First-principles data

DFT-HSE06 run on triclinic TaRe5Te8 in P1, triclinic finished: calculated minimum direct band gap = 1.26 eV
DFT-HSE06 run on rhombohedral InGa5N6 in R3, rhombohedral finished: magnetization M = 0.00 μB per atom
DFT-r2SCAN run on Pd3In2S2 in R-3m finished: incompressibility = 78 GPa
DFT-r2SCAN run on pseudobrookite-type Sc2TiO5 finished: E_form = -3.67 eV/atom
HSE06+D3 run on rhombohedral SiAsSe3 in R-3, rhombohedral finished: calculated VBM–CBM gap = 1.41 eV
strained cells' levels (r2SCAN, without spin-orbit coupling) run on hexagonal Na2MgSi in P6_3/mmc, hexagonal, temperature: 600, bands: hse06, carriers: holes, doping: 19 finished: deformation potential constant for holes = 1.9 eV
TASK run on tetragonal AgCdInSiP2S2 in P-42_1m, tetragonal finished: calculated smallest vertical gap minus fundamental gap at the TASK level = 0.00 eV
DFT-HSE06 run on orthorhombic TlCuThTe3 in Pnma, orthorhombic, temperature: 300 finished: lattice thermal conductivity along the c axis at 300 K (BTE, HSE06) = 0.51 W m-1 K-1
r2SCAN+rVV10 run on rhombohedral AsP in R3m, rhombohedral finished: average volume per atom = 27.1 Å³ per atom
isotropic Eliashberg theory in r2SCAN run on cubic NbV2 in Fd-3m, cubic, spin-orbit: if heavy finished: r2SCAN-based isotropic Migdal–Eliashberg critical temperature corrected for spin-orbit interaction where applicable = 17.5 K
DFT-r2SCAN run on tetragonal BaNi2Ge2 in I4/mmm, tetragonal finished: RMS Fermi velocity vF,rms = 5.63 10⁵ m/s, intermediate-to-minimum plasma frequency ratio = 1.6
DFT-r2SCAN run on hexagonal MgHfAlB6 in P6mm, hexagonal finished: electrical resistivity at 300 K = 6.3 μΩ cm